Simulation summary

180° polarization domain wall on (10-10) in wurtzite-structure LiI, the zigzag inversion boundary IDB*, at -3% biaxial strain across the polar axis; HSE06 on r2SCAN+rVV10 geometries (remark: not checked against measurements); domain wall formation energy per unit area: 28.5 mJ/m²; Ea for one-step motion of the whole domain wall, per unit area: 70.3 mJ/m²
amorphous indium-zinc oxide (1:1 In:Zn), In atom (bonded to 5 O; 3.59 Å from the defect) at interstitial H (charge +1; as a hydroxyl; nearest metals In at 2.5 Å, In at 2.6 Å, In at 2.9 Å, In at 3.2 Å and Zn at 3.2 Å); r2SCAN (remark: not checked against measurements; a learned potential made the glass; includes a lasting rearrangement of the glass; without the cell's charged background, about 0.2 eV higher per unit of positive charge; with the core hole its sign may differ); In 1s binding energy shift in the initial-state approximation, relative to the In mean in the pristine film: 0.09 eV; change in the atom's initial-state In 1s binding energy on introducing the defect: -0.04 eV
rearranged form of fluorinated rutile TiO2(110), with terminal F and bridging F, after replacing 5.2 O per nm² by 2 F each, 1.15 nm² cell; r2SCAN+rVV10 (remark: a rebuilt layer, which a real surface needn't reach; from a provisional projection; sensitive to the slab's thickness); mean ICOHP of the intact back bonds to F before the modification (lifted surface Ti bonded to 3 F of the added atoms): -3.65 eV; mean ICOHP of the intact back bonds to F after the modification (lifted surface Ti bonded to 3 F of the added atoms): -2.62 eV
bare Cu(110), full inhibitor layer of aniline (bound by aniline → C6H6N* + ½ H2), 1.08 nm² cell, 3.7 molecules per nm²; rev-vdW-DF2//r2SCAN+rVV10 (remark: r2SCAN+rVV10 missed its lab check on layers' densities and losses); mean ΔEr per molecule: -0.86 eV; reaction energy for refilling the vacancy left by the most weakly bound molecule: -0.91 eV
noncrystalline HfO2 having OH at an areal density of 6.7 per nm², plus the surface species produced by Ru(dmbd)(CO)3 → Ru(dmbd)(CO)2* + CO, H2 adsorbed, 1.19 nm² cell, gas at 10 Pa; transition-state theory on r2SCAN+rVV10 (remark: not checked against measurements; one patch of a glass that a learned potential made; the precursor's own reaction is doubtful); log10 of the equilibrium fractional coverage by the intact molecule at 250 °C, ignoring reactions: -7.8
SiI2 on Si-terminated C54-TiSi2(111); r2SCAN+rVV10//rev-vdW-DF2 (remark: the same calculation in rev-vdW-DF2 missed its lab check; some starts fell apart, so it may be short-lived); adsorbate binding energy (negative = attractive): -2.44 eV; ΔE_form with HI, SiH4 and H2 gases as the energy reference: -2.26 eV
otherwise hydrogen-saturated 2×1 silicon (001) surface, band of the Si-Cl stretch of Cl bonded to Si (mixed with the motion of the slab's own bonds; one mode per cell) at the reacting site before the step Cl* + H* → HCl(g) (with both atoms from the first of two neighbouring top atoms that aren't dimerised (SiH-Cl and GeH-H); each site atom also has an outer H), 2.4 nm² cell; r2SCAN+rVV10 (remark: not checked against measurements; this method's intensities are noisy on Si and Ge, and weak ones by twofold or more); out-of-plane IR intensity per cell: 24 km/mol
dissociation of adsorbed C2H2 into 2 adsorbed CH on the Al-terminated Al3Ti(110) surface; rev-vdW-DF2 (remark: this method missed its lab check); Ea from the adsorbed reactant: 0.77 eV; apparent activation energy relative to the gas-phase reactant: -1.51 eV
low-density a-InGaZnO4 model with ρ = 5.24 g·cm⁻³, In atom (bonded to 5 O; 3.14 Å from the defect) at an O vacancy holding one H (charge -1; as H on metal; the missing O was bonded to 2 Ga and 1 Zn; nearest metals Ga at 1.4 Å, Ga at 1.4 Å, Zn at 1.9 Å, Ga at 3.8 Å and In at 3.8 Å); r2SCAN (remark: not checked against measurements; a learned potential made the glass; metals trap two of the electrons, and in HSE06 such forms are almost never as stable as charge +1; without the cell's charged background, about 0.2 eV higher per unit of positive charge; with the core hole its sign may differ); In 1s binding energy shift in the initial-state approximation, relative to the In mean in the pristine film: 0.22 eV; change in the atom's initial-state In 1s binding energy on introducing the defect: 0.02 eV
amorphous In-Ga-Zn oxide (In:Ga:Zn = 2:1:1), O atom (bonded to 3 In; 3.63 Å from the defect) at interstitial H (charge +1; as a hydroxyl; nearest metals Zn at 2.3 Å, Zn at 2.3 Å, In at 2.6 Å, Ga at 2.8 Å and In at 3.0 Å); r2SCAN (remark: not checked against measurements; a learned potential made the glass; without the cell's charged background, about 0.2 eV higher per unit of positive charge; with the core hole its sign may differ); O 1s binding energy shift in the initial-state approximation, relative to the O mean in the pristine film: 0.32 eV; change in the atom's initial-state O 1s binding energy on introducing the defect: -0.05 eV
rearranged Hf(O)H⁺ → HfH⁺ + O (gas phase); ωB97M-V//ωB97X-D3(BJ) (remark: not checked against measurements; spin-contaminated); energy change on dissociation at 0 K: 7.08 eV
Ni (Fm-3m), bound vacancy–helium pair, ferromagnetic, vacancies in equilibrium, under 1 bar of He, if no compound forms; r2SCAN on rescaled RPBE geometries (remark: not checked against measurements; this functional tends to overestimate metals' moments); log10 of the helium solubility (atoms per host atom) at 100 °C: -53.5; log10 of the helium solubility (atoms per host atom) at 400 °C: -32.3; log10 of the helium solubility (atoms per host atom) at 800 °C: -22.5
ZnO (P63mc) with Mo on 2.78% of the Zn sites (1.2×10²¹ cm⁻³), periodic array of neutral dopants, at the undoped r2SCAN lattice, site symmetry 3m, no spin-orbit coupling; HSE06 on r2SCAN geometries (remark: not checked against measurements); mean energy of the majority-spin Mo d level in the conduction band (above the valence band edge): 4.59 eV; bottom of the majority-spin Mo d level in the conduction band (above the valence band edge): 4.45 eV; top of the majority-spin Mo d level in the conduction band (above the valence band edge): 4.80 eV; filling of the majority-spin Mo d level in the conduction band: 0.0 %; share on Mo of the majority-spin Mo d level in the conduction band: 61 %
SiHN(CH3)2(ads) → SiN(CH3)2(ads) + H(ads) on Si-terminated tetragonal WSi2(112); harmonic transition-state theory on r2SCAN+rVV10//rev-vdW-DF2 (remark: the same calculation in rev-vdW-DF2 missed its lab check on barriers; the surface itself rearranges; the barrier may be too low, as DFT didn't follow the whole path); log10 k_fwd (s⁻¹) at 200 °C: 3.4; log10 k_fwd (s⁻¹) at 300 °C: 5.3; log10 k_fwd (s⁻¹) at 400 °C: 6.6
the gas-phase dissociative ionization e⁻ + RuClBr3 → RuClBr2 + Br⁺ + 2 e⁻; PBE0-D3(BJ)//ωB97X-D3(BJ) (remark: not checked against measurements); 0 K thermochemical threshold energy: 13.77 eV
bare TiN(100), surface Ti atom (bonded to 5 N, and to N of the adsorbate; 0.1 Å below the adsorbate-free surface's top heavy atom; one of 2 alike) beside intact adsorbed SiMe2(NMe2)2, coverage 0.86 per nm²; r2SCAN ΔSCF on r2SCAN+rVV10 geometries (remark: its lab check passed, but had no case like this; its calibration, in a metal, may not carry over; the hole is probably overscreened in this small cell); EB(Ti 2p3/2) (EF = 0, calibrated to one experimental line): 454.88 eV
(-102) twin boundary in monoclinic ZrO2; PBEsol (remark: not checked against measurements); grain boundary energy: 0.855 J m⁻²
adsorbed CH3C(CH2)NCCHN on Co/Si-terminated CoSi(100); rev-vdW-DF2; shortest C-Co distance (adsorbate C, surface Co): 1.98 Å; shortest N-Si distance (adsorbate N, surface Si): 1.77 Å; shortest N-Co distance (adsorbate N, surface Co): 2.04 Å; longest C–C bond in the adsorbed species: 1.51 Å; max. C-N bond length (adsorbate): 1.43 Å
cubic BP, point defect H_i, charge +1; r2SCAN + T-matrix (remark: not checked against measurements; rough, as an atom is too loosely held to be harmonic; its structure depends on the supercell's size); phonon-scattering resonance frequency f_res: 3.5 THz
α-cristobalite SiO2 (101) with silanol number αOH = 4.9 nm⁻² (single silanols), O atom (in C4H10AlO4; bonded to O and C; accepting an H bond from O) of the adsorbed product of the step O-AlMe(OiPr)* + O3 → O-Al(OiPr)(CH2-OOOH)* (earlier: AlMe2(OiPr) monomer binds at O-H and loses Me as CH4), coverage 0.61 per nm²; r2SCAN on r2SCAN+rVV10 geometries (remark: the product may have lower forms); O Bader charge (ground state): -0.52 e; net Bader charge of the core-ionized oxygen atom, core-hole charge included: -0.28 e; adsorbate Bader electron gain in the core-hole state (overstates charge transfer): 0.12
Si(001)-(2×1):H surface, apart from the reacting sites, reaction NH3(g) → NH2* + H* (dissociative adsorption; NH2 goes to the Si atom and H to the Ge atom) at the two atoms of one dimer (bare Si and bare Ge), 2.36 nm² cell; transition-state theory on ωB97M-V//r2SCAN+rVV10 (remark: r2SCAN+rVV10 missed its lab check on barriers); common logarithm of the rate constant in s⁻¹ for the adsorbed reactant to cross the barrier at 1000 °C: 8.8
hydroxylated alpha-Al2O3 (0001) surface with 15.3 bridging OH groups per square nanometre, reaction O-H* + SiH4 → O-SiH3* + H2 (first ligand exchange), 1.37 nm² cell; transition-state theory on rev-vdW-DF2//r2SCAN+rVV10 (remark: r2SCAN+rVV10 missed its lab check on barriers); log10 of the reaction rate per free site in s⁻¹ from the gas at 1 Torr and 100 °C: -13.5; log10 of the reaction rate per free site in s⁻¹ from the gas at 1 Torr and 200 °C: -10.2; log10 of the reaction rate per free site in s⁻¹ from the gas at 1 Torr and 300 °C: -8.1; log10 of the reaction rate per free site in s⁻¹ from the gas at 1 Torr and 400 °C: -6.5; common logarithm of the rate constant in s⁻¹ for the adsorbed reactant to cross the barrier at 100 °C: -7.0; common logarithm of the rate constant in s⁻¹ for the adsorbed reactant to cross the barrier at 200 °C: -3.1
Pd5TlAs (P4/mmm), r2SCAN structure; LAK; ⟨vF⟩: 6.91 ×10⁵ m/s
amorphous In-Ga-Zn oxide (In:Ga:Zn = 1:1:4), O atom (bonded to 1 Ga and 3 Zn; 2.79 Å from the defect) at an O vacancy holding one H (charge -1; as H on metal; the missing O was bonded to 1 In and 3 Zn; nearest metals Ga at 1.5 Å, In at 1.8 Å, Zn at 2.5 Å, Zn at 2.6 Å and Zn at 3.3 Å); r2SCAN (remark: such values missed their lab check; a learned potential made the glass; metals trap two of the electrons, and in HSE06 such forms are almost never as stable as charge +1); ¹⁷O NMR quadrupolar coupling parameter C_Q: 2.73 MHz; quadrupolar asymmetry parameter ηQ: 0.37
cubic diamond (C), point defect Va_C, net spin 0 μB at charge 0 and 1 μB at charge -1, in a metastable form at charge -1; HSE06 (remark: the spin is unsure; may be a broken-symmetry spin state; such energies were too low in their lab check); vertical luminescence energy for conduction-band electron capture, initial defect charge 0: 2.61 eV; vertical photoionization energy for electron emission from charge state -1: 2.83 eV; vertical optical emission energy, defect to valence band, charge -1 before capture: 2.47 eV; optical ionization energy (vertical) for hole detrapping from charge 0: 2.69 eV
a-Si3N4 with 4.3 NH2/nm² and 4.3 NH/nm², reaction Co(CO)3(NO) → Co(CO)2(NO)* + CO, 1.16 nm² cell; ωB97M-V//r2SCAN+rVV10 (remark: not checked against measurements; its edge-sharing tetrahedra may be unusually reactive; its electronic state is in doubt; one patch of a glass that a learned potential made; the slab has a lower form); energy of the adsorbed products relative to the separated reactants: -0.31 eV; reaction energy from the separated reactants to the separated products: -0.08 eV; desorption energy of the gaseous by-product: 0.23 eV
interstitial C at the coincidence interface of tetragonal MoSi2(110) with two sheets of graphene, one solute atom per 0.71 nm², matched at 4:13 surface cells, rotated by 13.9°, graphene strained by 2.1% and 1.8%; r2SCAN+rVV10 (remark: the same calculation in r2SCAN missed its lab check; an idealized interface, with no sites tried inside the graphene; may not be fully relaxed); per-solute change in Griffith work of fracture with the solute retained on the graphene surface (Rice-Wang theory, negative if embrittling): 5.84 eV; change in the work of separation per area (solute on the graphene fracture surface): 1.33 J/m²
amorphous indium-zinc oxide (1:5 In:Zn), Zn atom (bonded to 4 O; 2.45 Å from the defect) at interstitial H (charge -1; as a hydroxyl; nearest metals Zn at 2.4 Å, Zn at 2.5 Å, Zn at 2.5 Å, Zn at 2.6 Å and Zn at 2.7 Å); r2SCAN (remark: such values missed their lab check; a learned potential made the glass; metals trap two of the electrons, and in HSE06 such forms are almost never as stable as charge +1; includes a lasting rearrangement of the glass); QCC C_Q for Zn-67: 36.5 MHz; quadrupolar asymmetry parameter ηQ: 0.25
W(110) (clean surface), tetrakis(dimethylamido)hafnium adsorbed on a full inhibitor layer of trichloro(propyl)silane (bound by Si(nPr)Cl3 → SiC3H7* + 3 Cl*; 1.3 per nm²), less one molecule per cell,, 1.48 nm² cell, gas at 10 Pa; transition-state theory on rev-vdW-DF2//r2SCAN+rVV10 (remark: not checked against measurements; the inhibitors move aside, over an unknown barrier; with estimated vibrations); log10 of the equilibrium fractional coverage by the intact molecule at 250 °C, ignoring reactions: 0.0
Mo_1 on Ir(100); r2SCAN+rVV10; adatom–surface-atom exchange energy: -0.042 eV
formation of the Mo(CO)⁺/H⁻ ion pair in electron collisions with free MoH(CO) molecules; PBE0-D3(BJ)//ωB97X-D3(BJ) (remark: not checked against measurements); 0 K thermochemical threshold energy: 8.55 eV
Ru(CH3C(O)CHC(CH2)O)(acac)2 adsorbed on Ru(0001), acac: acetylacetonate; rev-vdW-DF2 (remark: close to its periodic image, so may depend on the cell's size); Bader charge on the adsorbate (net): -1.74 e; adsorbate-induced work function change, one adsorbate per 1.59 nm²: -1.51 eV; largest harmonic frequency of the adsorbed species: 3097 1/cm